{"formula": "Sc₆As₃Sb₂Bi", "sg": "C2/m, no. 12", "xc": "SCAN", "mean density of states in a window of roughly ±0.4 eV centred on E_F [states/eV per atom]": 0.188}
{"formula": "VRu₂Zn", "sg": "Fm3̄m, no. 225", "case": "neutral Zn-site vacancy (v_Zn), 32 atoms/cell", "xc": "GGA-PBEsol", "mean density of states in a window of roughly ±0.4 eV centred on E_F [states/eV per atom]": 0.926}
{"formula": "LaMo₂Si₂C", "sg": "P4/mmm, no. 123", "case": "substitutional Sn impurity at the Si site (Sn_Si), 1/8 substitution", "xc": "HSE", "mean density of states in a window of roughly ±0.4 eV centred on E_F [states/eV per atom]": 0.352}
{"formula": "MgPt₂Ga", "sg": "Fmmm, no. 69", "xc": "r2SCAN+rVV10", "mean density of states in a window of roughly ±0.4 eV centred on E_F [states/eV per atom]": 0.223}
{"formula": "Ba₂Ti₂O₅", "sg": "P4/mmm, no. 123", "case": "neutral Ba-on-Ti antisite (Ba_Ti), 36 atoms/cell", "xc": "r2SCAN+SOC", "mean density of states in a window of roughly ±0.4 eV centred on E_F [states/eV per atom]": 0.325}
{"formula": "HfZr3N4", "sg": "P-6m2", "case": "Pb substituting for Hf, 1 in 4", "xc": "GGA-PBEsol", "mean density of states in a window of roughly ±0.4 eV centred on E_F [states/eV per atom]": 0.272}
{"formula": "AgCu₂Al", "sg": "P4mm, no. 99", "case": "neutral Cu-site vacancy (V_Cu) (9-fold site), 32 atoms/cell", "xc": "BEEF-vdW", "mean density of states in a window of roughly ±0.4 eV centred on E_F [states/eV per atom]": 0.274}
{"formula": "NbMnFeAl", "sg": "F4̄3m, no. 216", "case": "neutral Al-on-Nb antisite (Al_Nb), 32 atoms/cell", "xc": "MS1", "mean density of states in a window of roughly ±0.4 eV centred on E_F [states/eV per atom]": 0.538, "spin polarization P close to the Fermi level [%]": -70.39, "net spin magnetic moment per cell [Bohr magnetons]": 9.994, "maximum local spin moment [Bohr magnetons]": 2.524}
{"formula": "Ni3InSnSe2", "sg": "R-3m", "case": "neutral Sn-on-Ni antisite, 28-atom cell", "xc": "GGA-PBEsol", "mean density of states in a window of roughly ±0.4 eV centred on E_F [states/eV per atom]": 0.505}
{"formula": "Mg₃Y₃Au₂Cu", "sg": "P31m, no. 157", "xc": "r²SCAN", "mean density of states in a window of roughly ±0.4 eV centred on E_F [states/eV per atom]": 0.738}
{"formula": "NiAs-type TiSe", "case": "substitutional Pd impurity at the Ti site (Pd_Ti), 1/18 substitution", "xc": "AM05", "mean density of states in a window of roughly ±0.4 eV centred on E_F [states/eV per atom]": 0.762}
{"formula": "MnAu₅In", "sg": "P4/mmm, no. 123", "xc": "TASK", "mean density of states in a window of roughly ±0.4 eV centred on E_F [states/eV per atom]": 0.309, "spin polarization P close to the Fermi level [%]": -13.55, "maximum local spin moment [Bohr magnetons]": 4.434}
{"formula": "W₂Mo₅C₇", "sg": "P6̄m2, no. 187", "xc": "GGA-PBEsol", "mean density of states in a window of roughly ±0.4 eV centred on E_F [states/eV per atom]": 0.212, "Voigt–Reuss–Hill shear modulus [GPa]": 271.2, "Young's modulus E in the Hill approximation [GPa]": 658.4, "c11 [GPa]": 682.1, "c12 [GPa]": 220.9, "c13 [GPa]": 186.9}
{"formula": "Hf4ZnAlN2", "sg": "P-6m2", "xc": "v2-sregTM", "mean density of states in a window of roughly ±0.4 eV centred on E_F [states/eV per atom]": 0.316}
{"formula": "ordered PuAs₀.₇₅P₀.₂₅", "sg": "Pm3̄m, no. 221", "case": "substitutional Sb impurity at the P site (Sb_P), 1/4 substitution", "xc": "r²SCAN", "mean density of states in a window of roughly ±0.4 eV centred on E_F [states/eV per atom]": 1.257, "spin polarization P close to the Fermi level [%]": 97.78, "net spin magnetic moment per cell [Bohr magnetons]": 79.99, "maximum local spin moment [Bohr magnetons]": 4.778}
{"formula": "Mg₅YPt", "sg": "Cmcm, no. 63", "xc": "optB88-vdW", "mean density of states in a window of roughly ±0.4 eV centred on E_F [states/eV per atom]": 0.462}
{"formula": "TiNbSi₂As₂", "sg": "P4mm, no. 99", "case": "neutral As-site vacancy (V_As) (next to 4 As, 4 Nb and 1 Ti), 24 atoms/cell", "xc": "HISS", "mean density of states in a window of roughly ±0.4 eV centred on E_F [states/eV per atom]": 0.293}
{"formula": "TiNi₄Cu", "sg": "F4̄3m, no. 216", "case": "substitutional Fe impurity at the Cu site (Fe_Cu), 1/4 substitution", "xc": "LDA", "mean density of states in a window of roughly ±0.4 eV centred on E_F [states/eV per atom]": 0.913, "spin polarization P close to the Fermi level [%]": -21.78, "net spin magnetic moment per cell [Bohr magnetons]": 3.551, "maximum local spin moment [Bohr magnetons]": 2.674}
{"formula": "Sr₃Al₁₁", "sg": "C2/m, no. 12", "case": "substitutional Tl impurity at the Al site (Tl_Al) (12-fold site), 1/22 substitution", "xc": "GGA-PBEsol", "mean density of states in a window of roughly ±0.4 eV centred on E_F [states/eV per atom]": 0.387}
{"formula": "U2CuAuSn2", "sg": "P-6m2", "xc": "PBEsol+SOC", "mean density of states in a window of roughly ±0.4 eV centred on E_F [states/eV per atom]": 1.564, "maximum local spin moment [Bohr magnetons]": 2.070, "maximum absolute site-resolved orbital moment m_orb [Bohr magnetons]": 1.112}
{"formula": "MnCo5", "sg": "Amm2", "xc": "LDA", "remark": "doubtful", "mean density of states in a window of roughly ±0.4 eV centred on E_F [states/eV per atom]": 1.461, "spin polarization P close to the Fermi level [%]": 2.40, "maximum local spin moment [Bohr magnetons]": 1.246}
{"formula": "SrMg₂Rh₂", "sg": "I4/mmm, no. 139", "case": "substitutional Ca impurity at the Mg site (Ca_Mg), Ca doping level: 10%", "xc": "GGA-PBEsol", "mean density of states in a window of roughly ±0.4 eV centred on E_F [states/eV per atom]": 0.594}
{"formula": "Sr₂Au₃AgGa₄", "sg": "P4̄m2, no. 115", "case": "neutral Sr-site vacancy (V_Sr), 30 atoms/cell", "xc": "HSE", "mean density of states in a window of roughly ±0.4 eV centred on E_F [states/eV per atom]": 0.379}
{"formula": "ζ′-Au₅Sn", "xc": "HISS", "mean density of states in a window of roughly ±0.4 eV centred on E_F [states/eV per atom]": 0.231}
{"formula": "Y₃PdAg₂", "sg": "P4/mmm, no. 123", "xc": "GGA-PBEsol", "mean density of states in a window of roughly ±0.4 eV centred on E_F [states/eV per atom]": 0.768}
{"formula": "Y₃C", "sg": "Immm, no. 71", "xc": "HSE", "mean density of states in a window of roughly ±0.4 eV centred on E_F [states/eV per atom]": 0.813, "Voigt–Reuss–Hill shear modulus [GPa]": 39.46, "Young's modulus E in the Hill approximation [GPa]": 96.60, "polycrystalline Poisson's ratio ν (Hill average)": 0.224, "v_L (polycrystal) [km s⁻¹]": 4.975, "transverse acoustic velocity v_T in polycrystalline form [km s⁻¹]": 2.966}
{"formula": "TaWGeSi₃", "sg": "P4mm, no. 99", "case": "neutral Si-on-Ge antisite (Si_Ge), 24 atoms/cell", "xc": "r²SCAN", "mean density of states in a window of roughly ±0.4 eV centred on E_F [states/eV per atom]": 0.219}
{"formula": "Ta₂Au", "sg": "Fmmm, no. 69", "case": "substitutional Zr impurity at the Ta site (Zr_Ta), Zr doping level: 8.33%", "xc": "optB88-vdW", "mean density of states in a window of roughly ±0.4 eV centred on E_F [states/eV per atom]": 0.702}
{"formula": "L12 MnPt₃", "xc": "HSEsol", "mean density of states in a window of roughly ±0.4 eV centred on E_F [states/eV per atom]": 0.504, "spin polarization P close to the Fermi level [%]": 8.06, "maximum local spin moment [Bohr magnetons]": 4.286, "experimental value": "ordered moment 3.6 μB (Cu3Au type, for Mn, 77 K, neutron diffraction and magnetization)"}
{"formula": "Ba2Ir3AgSn4", "sg": "C222", "xc": "GGA-PBEsol", "mean density of states in a window of roughly ±0.4 eV centred on E_F [states/eV per atom]": 0.683}
{"formula": "YCuIn", "sg": "P31m, no. 157", "xc": "GGA-PBEsol", "mean density of states in a window of roughly ±0.4 eV centred on E_F [states/eV per atom]": 0.477}
{"formula": "WSn3S4Se4", "sg": "Cm", "case": "neutral S vacancy (site 2 of 3), 24-atom cell", "xc": "r²SCAN", "mean density of states in a window of roughly ±0.4 eV centred on E_F [states/eV per atom]": 0.361}